Computed values

α-cristobalite SiO2(101) surface with 4.9 single silanol groups per nm², band of the torsion of OH bonded to Hf (one mode per cell) at the reacting site after the step O-HfI3* + H2O → O-HfI2(OH)* + HI (earlier: HfI4 binds at O-H and loses I as HI), computational cell 1.6 nm² in area by rev-vdW-DF2 (remark: such values missed their lab check in r2SCAN+rVV10; the product may have lower forms; less sure, as it couples to atoms that were held) -> harmonic wavenumber 337 cm⁻¹
hydroxylated monoclinic HfO2(-111) slab carrying 2.3 bridging and 2.3 terminal OH groups per square nanometer, band of the Hf-N stretch of NH bonded to C and Hf (mixed with the skeletal bend at C bonded to two C and N; skeletal bend at Hf bonded to N and six O; the lower in wavenumber of 2 such; one mode per cell) at the reacting site after the step OH* + aniline → NHPh* + H2O, computational cell 1.3 nm² in area by rev-vdW-DF2 (remark: such values missed their lab check in r2SCAN+rVV10; the product may have lower forms; less sure, as it couples to atoms that were held) -> harmonic wavenumber 352 cm⁻¹
β-Si3N4(0001) with 6.0 NH2 and 6.0 NH per nm², gain peak (mostly the symmetric N-H stretch of weakly hydrogen-bonded NH2 bonded to Si; the higher in wavenumber of 2 such) in the infrared difference spectrum (after less before, reacting groups only, field normal to the surface, 20 cm-1 line width) of the step N-H* + Mo(NtBu)2(NMe2)2 → N-Mo(NtBu)2(NMe2)* + HNMe2, 1.5 nm² cell by r²SCAN+rVV10 (remark: such values missed their lab check in r2SCAN+rVV10; the product may have lower forms) -> harmonic wavenumber 3482 cm⁻¹
OH/Si(111) at 1 ML coverage (one OH atop each surface Si), band of the rock of CH3 bonded to Si (the highest in wavenumber of 3 such; 3 modes per cell) at the reacting site after the step O-H* + SiMe3(NMe2) → O-SiMe3* + HNMe2, computational cell 1.2 nm² in area by rev-vdW-DF2 (remark: an idealized termination; the product may have lower forms) -> intensity-weighted band centre (harmonic) 841 cm⁻¹
clean (110) surface of molybdenum, band of the N-H stretch of NH bonded to three Mo (one mode per cell) at the reacting site after the step NH2* → NH* + H* (earlier: NH2 is adsorbed alone), computational cell 1.1 nm² in area by PBEsol (remark: such values missed their lab check in r2SCAN+rVV10; the product may have lower forms) -> harmonic wavenumber 3377 cm⁻¹
clean amorphous InGaZnO4 surface, band of the rock of CH3 bonded to Al (mixed with the Al-C stretch of CH3 bonded to Al; the 3rd highest in wavenumber of 4 such; one mode per cell) at the reacting site before the step AlMe2* → AlMe* + Me* (earlier: AlMe3 monomer dissociates at its bond to Me), computational cell 1.2 nm² in area by PBEsol (remark: such values missed their lab check in r2SCAN+rVV10; one small patch, and a learned potential made the glass) -> harmonic wavenumber 602 cm⁻¹
clean (0001) surface of ruthenium, band of the bend of CH bonded to two C and Co (mixed with the C-C stretch of CH bonded to two C and Co; the 4th highest in wavenumber of 6 such; 2 modes per cell) at the reacting site after the step CoCp(CO)2 → Co(C5H5)(CO)* + CO*, computational cell 1.0 nm² in area by r²SCAN+rVV10 (remark: such values missed their lab check in r2SCAN+rVV10; the product may have lower forms) -> intensity-weighted band centre (harmonic) 1014 cm⁻¹, ω_harm (D in place of H) 777 cm⁻¹